Q: What does r2SCAN meta-GGA give for a dilute Sn solute in Co5Si2B in I4/mcm?
A: The heat of solution of tin on the silicon sublattice is 1.59 eV, the solution energy of Sn on the Si site at saturation is 1.59 eV and the Sn_Si defect relaxation volume ΔV_rel is 9.7 Å3.